Calculated properties

LAK on r²SCAN geometries predicts that an O atom (bonded to 3 Ga at 1.83 to 1.91 Å) in amorphous Ga2O3 (a-Ga2O3) (defect-free quenched configuration #8) (remark: such values missed their lab check; a learned potential made the glass) has a ¹⁷O NMR quadrupolar coupling parameter C_Q of 5.31 MHz.
r²SCAN+rVV10 predicts that the band of the symmetric N-H stretch of weakly hydrogen-bonded NH2 bonded to Si (2 modes per cell) at the reacting site after the step N-H* + Mo(NtBu)2(NMe2)2 → N-Mo(NtBu)2(NMe2)* + HNMe2 on (0001) face of beta-Si3N4 carrying 6.0 NH2 sites and 6.0 NH sites per nm² (cell area 1.5 nm²) (remark: not checked against measurements; the product may have lower forms) has an out-of-plane IR intensity per cell of 24 km/mol.
r2SCAN meta-GGA predicts that interstitial F at the coincidence interface of Al-terminated θ-CuAl2(001) with N-terminated WC-type TaN(0001) (most stable interstitial site that displaces no host atom, one solute atom per 1.08 nm², matched at 3:15 surface cells, rotated by 15°, TaN strained by 0.1% and -3.7%) (remark: not checked against measurements; an idealized interface, with no sites tried inside the TaN; it's nearly two separate defects in one place) has an energy change on segregation from an interstitial site in bulk CuAl2 (negative if energetically favourable) of -0.94 eV.
HSE06 on r²SCAN geometries gives MgZnO2 (Pmc21) with Si on 6.25% of the Mg sites (1.3×10²¹ cm⁻³) (ordered alloy, periodic array of neutral dopants, at the undoped r2SCAN lattice, no spin-orbit coupling) (remark: this method missed its lab check) a Burstein–Moss shift of the undoped host at the same electron concentration in the rigid-band approximation of 1.617 eV, a rigid-band conductivity effective mass of the pure host at the same free-electron density of 0.575 mₑ and a rigid-band unscreened plasma energy of the pristine host at equal electron density of 2.52 eV.
CCSD(T)//ωB97X-D3(BJ) gives gaseous HfH (name: hafnium monohydride) an electron affinity (adiabatic) of 0.31 eV.
PBE0-D3(BJ)//ωB97X-D3(BJ) predicts that the silylation channel of the gas-phase WO2Cl2 + SiHCl3 reaction leading to WO2(SiCl3)Cl + HCl (remark: not checked against measurements) has an enthalpy of the singlet transition state relative to the separated reactants at 298 K of 162.7 kJ/mol.
r2SCAN meta-GGA gives an ordered alloy formed by replacing 1 out of every 16 Ge atoms with Sb in Ge (Fd-3m, cubic) (Ge15Sb (R3m), uncharged cell, stretched in the [111] direction with all other strains free to relax) a lateral strain ε_lat normal to the plane containing the load axis and [1-10] at 15% longitudinal tensile strain of -2.0 %, a lateral strain ε_lat normal to the plane containing the load axis and [1-10] at 17.5% longitudinal tensile strain of -2.1 %, a lateral strain ε_lat normal to the plane containing the load axis and [1-10] at 20% longitudinal tensile strain of -2.1 % and a lateral strain ε_lat normal to the plane containing the load axis and [1-10] at 22.5% longitudinal tensile strain of -1.8 %.
transition-state theory on HSE06-D3(BJ)//r²SCAN+rVV10 gives the etch step (*Ge)2SiCl2 + Cl2(g) → (*Ge)SiCl3 + *GeCl (Cl2 breaking the Si-Ge back bond; once the site has reacted with 1 Cl2) on Si0.5Ge0.5(100)-(2×1), with one Cl on each dimer atom (at the Si that starts bonded to Cl at 2.03, Cl at 2.09, Ge at 2.37 and Ge at 2.43 Å, whose 2.43 Å bond breaks, 1.22 nm² cell) (remark: r2SCAN+rVV10 missed its lab check on barriers; a lower path may exist; includes the strain of a crowded layer; one random arrangement of the alloy) a log10 reaction rate (s⁻¹ per free site, from gas, 1 Torr, 25 °C) of -4.9, a log10 reaction rate (s⁻¹ per free site, from gas, 1 Torr, 250 °C) of -1.9, a log10 reaction rate (s⁻¹ per free site, from gas, 1 Torr, 600 °C) of -0.1, a log10 of the rate constant in s⁻¹ for reaction from the adsorbed state at 25 °C of 1.6 and a log10 of the rate constant in s⁻¹ for reaction from the adsorbed state at 250 °C of 6.0.
PBEsol on HSE06 geometries gives the B_{Al}–C_{N} center in AlN (charge +2, spin 1/2, about Cs symmetry, nucleus: Al with 4 N at 1.88 to 1.93 Å, 4.97 Å from the atom with the most spin, mean of 2 alike) (remark: the sign means little, as η is near 1) an aluminum-27 nuclear quadrupole coupling eQV_zz/h of 2.30 MHz.
LAK with a full core hole on r²SCAN geometries gives an O atom (of a hydroxyl; neighbours Zn at 2.10 Å (which has 4 O), In at 2.17 Å (5 O), In at 2.65 Å (6 O); H at 0.974 Å; 0.97 Å from the defect) at interstitial H (charge +1; as a hydroxyl; nearest metals Ga at 2.4 Å, Zn at 2.5 Å, In at 2.6 Å, In at 3.1 Å and Zn at 3.1 Å) in amorphous InGaZnO4 (cooled at 3 K/ps) (1 eV broadening, energy scale calibrated to ZnO's measured peak) (remark: not checked against measurements; a learned potential made the glass) an absolute height of the 1st of 3 peaks in the oxygen K-edge absorption spectrum of 1.23 Mb, a cross section at the 2nd of 3 maxima in the O K-edge NEXAFS of 0.97 Mb and an O K-edge absorption cross section at the 3rd of 3 peaks of 0.41 Mb.
r²SCAN+rVV10 gives the polar Pca2₁ phase of ZrO2 with 6.25 cat.% Sn ((111)-oriented film at -2% biaxial strain, single Zr30Sn2O64 special quasirandom structure) a mean Z* of Sn of 4.64 e, a mean Z* of Zr of 5.36 e and a mean Z* of O of -2.66 e.
r2SCAN meta-GGA predicts that cleavage fracture on a (111) plane decorated with Hf_Ir substitutional defects in cubic Ir (Fm-3m, cubic) (Hf areal density 3.91 nm⁻², i.e. 1 per 4 in-plane primitive cells, uncharged cell, interlayer spacing 2.22 Å at the cut) (remark: this method missed its lab check) has a change in relaxed work of separation per Hf atom (bulk-to-surface segregation energy, negative if embrittling) of -0.07 eV and a relative change in relaxed cleavage energy compared with the pristine crystal of -0.8 %.